Simulation summary

According to HSE06 hybrid DFT, the (110) surface of CaZn [Pm-3m] (10.2 Å film) has a density of electronic states g(E) within roughly 0.2 eV on either side of the Fermi level of 0.656 states/eV per atom.
At the vdW-DF-C09 level, the (101) surface of CoSn2 [I4/mcm] (4.1 Å film) shows a density of electronic states g(E) within roughly 0.2 eV on either side of the Fermi level of 0.942 states/eV per atom, a spin polarization P close to the Fermi level of -35.83 % and a maximum local spin moment of 0.526 μB.
At the PBEsol+SOC level, a (100) film of CrP2 (about 7 Å thick, with W for the outermost Cr) shows a density of electronic states g(E) within roughly 0.2 eV on either side of the Fermi level of 0.554 states/eV per atom.
According to DFT-LDA, the (11-20) Ba2Rh2Zn surface [R-3m, no. 166] (6.7 Å thick layer) has a density of electronic states g(E) within roughly 0.2 eV on either side of the Fermi level of 0.546 states/eV per atom.